Calculated properties

Calculations on KVOF4 (P21/c) with r2SCAN+rVV10 yield a net magnetic moment μ of 0.00 μ_B/atom. Calculations on Ga2TlMg5 (I4/mcm, no. 140) with DFT-r2SCAN yield a net magnetic moment μ of 0.00 μ_B/atom. Calculations on Tl2MgC2O6 (R-3m, no. 166) with DFT-HSE06 yield a net magnetic moment μ of 0.00 μ_B/atom. Calculations on AgPd3Li2 (P-3m1, no. 164) with DFT-r2SCAN yield a net magnetic moment μ of 0.00 μ_B/atom. With DFT-r2SCAN, we obtain for TiAgF5 (Immm, no. 71) a net magnetic moment μ of 0.00 μ_B/atom. Calculations on AlLuF6 (C2/m, no. 12) with DFT-r2SCAN yield a net magnetic moment μ of 0.00 μ_B/atom. With r2SCAN+rVV10, we obtain for InPb2LiSe4 (P2/m, no. 10) a net magnetic moment μ of 0.00 μ_B/atom. With DFT-r2SCAN, we obtain for CdBi2Te3 (P-3m1, no. 164) a net magnetic moment μ of 0.00 μ_B/atom.